First-principles data

Q: What does r2SCAN meta-GGA give for monoclinic Ti₄BN₂ [C2/m]?
A: The shear modulus is 132 GPa and the Young's modulus (Y) is 322 GPa.

Q: What does a learned potential, on slabs that it relaxed and DFT didn't give for Sr2CuSn6 [Amm2]?
A: The area-weighted surface energy of the Wulff shape (MLIP-relaxed slabs, no DFT relaxation) is 0.70 J m-2, the percentage area of the dominant form in the equilibrium habit, from slabs optimised with a machine-learned interatomic potential and not DFT is 26 %, the equilibrium morphology flatness from MLFF-optimised slabs without DFT re-optimisation is 1.016, the elongation of the equilibrium crystal shape from slabs relaxed with a machine-learned potential rather than DFT is 1.08 and the sphericity Ψ of the Wulff construction from slabs optimized with a machine-learned interatomic potential and not with DFT is 0.94.

Q: What does r2SCAN meta-GGA give for α-trizinc divanadate?
A: The electron polaron level below the CBM is 1.32 eV and the electron self-trapping energy is 0.53 eV.

Task: estimate the HSE06 hybrid DFT result for a neutral missing sulfur atom (v_S) in monoclinic Ag₂HgSnSeS₃ [Pc] (S-rich conditions).
Answer: ΔE_f 1.4 eV

Task: estimate the the study of adsorption in HSE06 (starting from r2SCAN's structures) result for the tetragonal Sc₂TiN₃(001) surface [I4/mmm].
Answer: hybrid-DFT (HSE06) adsorption energy for *O 0.184 eV

Q: What does r2SCAN meta-GGA give for Cd2SiAs4 [Pnma]?
A: The B_0 is 52 GPa.

Task: estimate the r2SCAN meta-GGA result for the orthorhombic Cu₉Al₂₇As₁₈Se₁₇S(001) surface [Pmm2] (remark: may be polar).
Answer: γ_surf 0.7 J m-2

Task: estimate the r2SCAN meta-GGA result for orthorhombic LiCo₅Al₆ [Cmmm].
Answer: shear modulus 109 GPa and Young's modulus (Y) 264 GPa